Computed values

non-crystalline AlF3, reaction Al* + 3 F* + 3 CH4(g) → Al vacancy + Al(CH3)3(g) + 3 HF(g) at a top Al atom (originally bonded to 5 F), 1.39 nm² supercell / ωB97M-V//r2SCAN+rVV10 (remark: r2SCAN+rVV10 missed its lab check on which materials etch; one site of one small amorphous model) / energy of the overall reaction per atom removed: 9.98 eV
diamond cubic Si (Fd-3m), interstitial Zn, in its lowest form at each charge / DD-r2SCAN / defect relaxation volume in charge state +1 at E_F = E_VBM: 10.3 Å3 / V_rel (q = +1, E_F = CBM): 7.6 Å3 / gradient of formation energy against tensile biaxial strain, (001) plane, charge +1, p-type limit (E_F at VBM): -80 meV/% / strain coefficient of the formation energy for uniaxial stress along [110], tension positive, charge state q = +1, E_F = VBM: -38 meV/%